First-principles data

Within HISS, GaO (Immm) is found to have a computed band gap of 3.76 eV.
Within rev-vdW-DF2, Pd3PtSe6Te2 (P1) is found to have a computed band gap of 0.00 eV.